CH3C(CH3)NCCH2(ads) → CH3C(CH2)NCCH2(ads) + H(ads) on Si-terminated NiSi2(111) was studied in harmonic transition-state theory on optB88-vdW//rev-vdW-DF2 (remark: the same calculation in rev-vdW-DF2 missed its lab check on barriers), where its log10 of the rate constant of the forward reaction in s⁻¹ at 200 °C equals 5.0, its log10 of the rate constant of the forward reaction in s⁻¹ at 300 °C equals 6.2, its log10 of the rate constant of the forward reaction in s⁻¹ at 400 °C equals 7.0 and its lg(k_rev/s⁻¹) at 300 °C, site-normalised, unit coverages equals 6.5.
the gas-phase dissociative electron attachment e⁻ + Mo(acac)2 → Mo(acac)⁻ + acac (acac: acetylacetonato) was studied in ωB97M-V//ωB97X-D3(BJ) (remark: not checked against measurements; a ground state's spin is unsure; spin-contaminated), where its thermodynamic threshold energy at 0 K equals 4.78 eV.